NaAsSe2 in Pc, (110) surface by r2SCAN+rVV10 => surface energy γ 0.30 J m-2